According to HSE06 hybrid DFT, PbNb2O6 in #12 (remark: without LO-TO splitting) has a highest Γ-point phonon frequency of 860 cm^-1. At the PBEsol+DMFT level, Sc2TiO in #65 shows a long-time d-shell moment in the paramagnet (maximum over sites) of 0.360 μB, a max. instantaneous d moment of 1.644 μB and a quasiparticle mass enhancement factor m*/mb of 1.261. According to HSE06 hybrid DFT, W5Ru3 in #6 (cell parameters taken from W5Mo3) has an average DOS within approximately ±0.2 eV of the Fermi level of 0.591 states/eV per atom. According to DFT (PBEsol), MgZn4Te3Se2 in #1 has an orientationally averaged electronic relative permittivity εr,∞ of 7.796 and a static refractive index n(0) averaged over directions of 2.792. According to PET-OMat-S (machine-learned potential), Tl2HSI in #99 has a lowest Γ-point phonon frequency excluding acoustic modes (imaginary reported as negative) of 22.93 cm^-1. According to PET-OMat-S (machine-learned potential), Cd5S2SeTe2 in #160 has a mean atomic volume of 30.8 Å^3/atom. According to PET-OMat-S (machine-learned potential), HgO in #186 (remark: without LO-TO splitting) has a highest Γ-point phonon frequency of 370 cm^-1. According to r2SCAN+SOC, Sr2Zn4AlInSi2 in C2 has a mean atomic volume of 20.4 Å^3/atom. According to r2SCAN meta-GGA, AgCuSn2 in #123 has a crystallographic density Dx of 8.446 g/cm3, a mean NN distance of 2.942 Å, an a-axis lattice constant of 3.134 Å, a length of lattice vector c of 8.185 Å and an average Cu-site bond length (12 nearest neighbors) of 2.963 Å. According to vdW-DF3-opt2, TiNi5Al4 in #123 has a mean atomic volume of 12.1 Å^3/atom. According to mBJ, MgCdSn2P2As2 in #1 has an electron effective mass m* of 0.12 mₑ. At the rVV10 level, MgGeO3 in #11 (+3.6% isotropic strain within the (001) plane) shows a lowest Γ-point phonon frequency excluding acoustic modes (imaginary reported as negative) of 83.70 cm^-1. According to DFT (PBEsol), Sr2Y in #139 (cell parameters taken from Sr2Ca) (remark: doubtful) has a resistivity ρ at 300 K of 131.6 uOhm cm. At the DFT (PBEsol) level, Zr2PdH2 in #139 shows a heat of formation of -0.62 eV/atom. At the DFT (PBEsol) level, V2WNb2 in #166 shows a lowest Γ-point phonon frequency excluding acoustic modes (imaginary reported as negative) of 154.8 cm^-1, a phonon-limited basal-plane resistivity at 300 K of 22.87 uOhm cm, a phonon-limited electrical resistivity ρc at 300 K of 21.35 uOhm cm, an electron-phonon mass enhancement parameter λ of 0.822 and an average distance an electron travels between collisions at 300 K of 3.019 nm. At the HSE06 hybrid DFT level, In5AlP4As2 in P3m1 (+0.8% biaxial strain in the (0001) plane) shows a lowest Γ-point phonon frequency excluding acoustic modes (imaginary reported as negative) of 34.22 cm^-1. According to MACE-MPA-0 (machine-learned potential), W5Fe in #123 has a mean atomic volume of 15.2 Å^3/atom. According to r2SCAN meta-GGA, Ti4GaSn in P-6m2 (-1.5% biaxial strain in the (11-20) plane) has a (11-20) out-of-plane strain of 1.043 %. At the DFT (PBEsol) level, V2MoRh in P4/mmm shows a heat of formation of -0.23 eV/atom. At the WC level, BaSrMgB2S6 in #8 (remark: doubtful) shows a hole conductivity effective mass (directional harmonic mean) of 0.649 mₑ. At the r2SCAN meta-GGA level, Sc3ZnIn3Si2 in P-62m shows a heat of formation of -0.43 eV/atom. According to DFT (PBEsol), Ga6AlAs7 in #160 has a heat of formation of -0.33 eV/atom. According to DFT-LDA, GeS in #156 (+1% isotropic strain within the (0001) plane) (remark: doubtful: it relaxed to a cell whose proportions differ from the given one's by over 8%) has an E_strain of 1.307 meV/atom and an avg. in-plane stress (+ = tension) of 1.017 GPa. According to r2SCAN+rVV10, Mg2Y3Sc in #123 has an average DOS within approximately ±0.2 eV of the Fermi level of 1.356 states/eV per atom.